{"formula": "Ti2WCrOs4", "sg": "I4/mmm", "xc": "r²SCAN", "density [g/cm³]": 15.59, "energy above competing phases [meV/atom]": 100, "cohesive energy [eV/atom]": 6.98, "states at Fermi level [per eV per atom]": 0.42}